Simulation summary

According to r²SCAN+rVV10, Ba2SbI (R-3m) has a shear modulus of 13.6 GPa, a Young's modulus of 34.2 GPa, a Poisson ratio of 0.26, a density of 4.81 g/cm³, a hydrostatic bulk modulus of 23.3 GPa and a universal anisotropy index of 1.1.
According to r2SCAN, cubic Cu$_{3}$La$_{3}$As$_{4}$ (I$\bar{4}$3d, no. 220) has a shear modulus of 46.8 GPa, a Young's modulus of 118 GPa, a Poisson ratio of 0.26, a density of 7.16 g/cm³, a hydrostatic bulk modulus of 83.2 GPa and a universal anisotropy index of 0.04.